Simulation summary

crystal & symmetry & theory & remark & E$_{mix}$ (ref. NaF and NaCl, both Fm$\bar{3}$m) [meV per atom] \\
\hline
Na$_4$ClF$_3$ & No. 221 & DFT (r2SCAN) & doubtful: it includes the strain energy of another functional's geometry & 136.2 \\